{"compound": "rhombohedral NaYTl2Cl6", "space_group": "R-3", "method": "DFT (r2SCAN)", "formation energy [eV/atom]": -1.98}
{"compound": "orthorhombic Cd4ZrTiO8", "space_group": "P2221", "method": "vdW-DF-cx", "remark": "doubtful: it includes the strain energy of another functional's geometry", "formation energy [eV/atom]": -2.26}
{"compound": "triclinic CsTiSeS2", "space_group": "P-1", "method": "GAM", "remark": "doubtful: it includes the strain energy of another functional's geometry", "formation energy [eV/atom]": -0.99}
{"compound": "cubic Ba2TiSnO6", "space_group": "Fm-3m", "method": "WC", "formation energy [eV/atom]": -2.87}
{"compound": "tetragonal VW2", "space_group": "I4/mmm", "method": "r2SCAN+rVV10+SOC", "formation energy [eV/atom]": -0.09}
{"compound": "rhombohedral MgSc2GeO6", "space_group": "R3", "method": "rev-vdW-DF2", "remark": "doubtful: it includes the strain energy of another functional's geometry", "formation energy [eV/atom]": -3.01}
{"compound": "beta-AgGaO2", "method": "DFT-LDA", "remark": "doubtful: it includes the strain energy of another functional's geometry", "formation energy [eV/atom]": -1.37}
{"compound": "monoclinic Pd4Cu3InSn", "space_group": "Cm", "method": "hybrid DFT (HSE06)", "formation energy [eV/atom]": -0.48}
{"compound": "tetragonal Ba4CuAgAu2O8", "space_group": "I4/mmm", "method": "GAM", "formation energy [eV/atom]": -1.24}
{"compound": "orthorhombic MgLaNiAl", "space_group": "Cmc21", "method": "DFT (r2SCAN)", "formation energy [eV/atom]": -0.41}
{"compound": "rhombohedral La3Pd2Ag", "space_group": "R-3c", "method": "hybrid DFT (HSE06)", "remark": "doubtful: it includes the strain energy of another functional's geometry", "formation energy [eV/atom]": -0.62}
{"compound": "orthorhombic TlHgCl3", "space_group": "Pnma", "method": "DFT-LDA", "remark": "doubtful: it includes the strain energy of another functional's geometry", "formation energy [eV/atom]": -0.92}
{"compound": "orthorhombic Cd4HgS4Te", "space_group": "Imm2", "method": "DFT (PBEsol)", "formation energy [eV/atom]": -0.48}
{"compound": "Cu2AgTaSSe3", "space_group": "Cm", "method": "AM05", "remark": "doubtful: it includes the strain energy of another functional's geometry", "formation energy [eV/atom]": -0.48}
{"compound": "monoclinic Fe3PdPt3Ni2", "space_group": "Cm", "method": "SevenNet-0 (machine-learned potential)", "formation energy [eV/atom]": -0.14}
{"compound": "Co2Te2ClBr", "space_group": "Pmm2", "method": "rVV10", "formation energy [eV/atom]": -0.37}
{"compound": "TlGaSe2", "space_group": "I4/mcm", "method": "DFT-LDA", "remark": "doubtful: it includes the strain energy of another functional's geometry", "formation energy [eV/atom]": -0.49}
{"compound": "SnHgS2", "space_group": "P-1", "method": "DFT (r2SCAN)", "formation energy [eV/atom]": -0.31}
{"compound": "orthorhombic Ba3Au", "space_group": "Cmcm", "method": "DFT (PBEsol)", "formation energy [eV/atom]": -0.37}
{"compound": "monoclinic La2SiO5", "space_group": "P21/c", "method": "SevenNet-l3i5+D3(BJ) (machine-learned potential)", "formation energy [eV/atom]": -3.42}
{"compound": "PbO2", "space_group": "Pnma", "method": "PBEsol+D3(BJ)", "remark": "doubtful: it includes the strain energy of another functional's geometry", "formation energy [eV/atom]": -1.00, "lab value": "PbO2 (tetragonal, P42/mnm): formation enthalpy -277.4 kJ/mol (298 K)"}
{"compound": "monoclinic NbW4Mo", "space_group": "C2/m", "method": "hybrid DFT (HSE06)", "remark": "doubtful: it includes the strain energy of another functional's geometry", "formation energy [eV/atom]": -0.06}
{"compound": "monoclinic YBiO4", "space_group": "C2/c", "method": "MACE-MPA-0+D3(BJ) (machine-learned potential)", "formation energy [eV/atom]": -2.27}
{"compound": "orthorhombic ZnO", "space_group": "Pbca", "method": "DFT (r2SCAN)", "formation energy [eV/atom]": -1.60, "lab value": "ZnO (hexagonal, P63mc): formation enthalpy -350.5 kJ/mol (298 K)"}